DFT results

| Compound | Space group | Case | Theory | Remark | Result |
|---|---|---|---|---|---|
| non-crystalline Ga-Zn oxide of metal composition Ga:Zn = 1:1 | - | Zn atom (neighbours O at 1.95, 2.05 and 2.15 Å; H at 1.56 Å; nearest metal Ga at 3.05 Å; 1.56 Å from the defect) at an O vacancy holding two H (charge 0; as two H on metals; the missing O was bonded to 2 Ga and 2 Zn; nearest metals Ga at 1.9 Å, Zn at 2.3 Å, Zn at 2.7 Å, Zn at 3.0 Å and Ga at 3.0 Å) | LAK ΔSCF on r2SCAN geometries | not checked against measurements; a learned potential made the glass | Zn 2p binding energy relative to the average for zinc in the defect-free film -0.13 eV |
| step in which adsorbed Al(CH₃)₃Cl and adsorbed NiCl react to give adsorbed Al(CH₃)₂Cl and adsorbed Ni(CH₃)Cl on Al/Ni-terminated NiAl(110) | - | - | harmonic transition-state theory on optB88-vdW//rev-vdW-DF2 | the same calculation in rev-vdW-DF2 missed its lab check on barriers; the path may rise further; only an estimate, as no saddle converged | base-10 logarithm of the per-site forward rate constant in s⁻¹ at 200 °C and unit coverages 9.4; base-10 logarithm of the per-site forward rate constant in s⁻¹ at 300 °C and unit coverages 10.1; base-10 logarithm of the per-site forward rate constant in s⁻¹ at 400 °C and unit coverages 10.5; log₁₀(k_−1/s⁻¹), reverse step, per site with θ = 1 for each reacting adsorbate, T = 300 °C 2.9 |
| AlN (aluminum nitride) | - | substitutional C impurity at the Al site (CAl), net charge -2, electron spin 1/2, roughly Cs local symmetry | hybrid DFT (HSE06) | this charge is never the stable one | net unpaired spin on all aluminum atoms combined 0.09 electrons; net unpaired spin on all carbon atoms combined 0.70 electrons; net unpaired spin on all nitrogen atoms combined 0.21 electrons |
| InGaZnO₄ (indium gallium zinc oxide) | P2/m, monoclinic | W–vacancy complex (WIn–VZn), cation-ordered cell, minimum-energy defect configuration for every charge state | hybrid DFT (HSE06) | not checked against measurements | relaxation volume ΔV_rel of the 0 charge state -3.2 Å³ |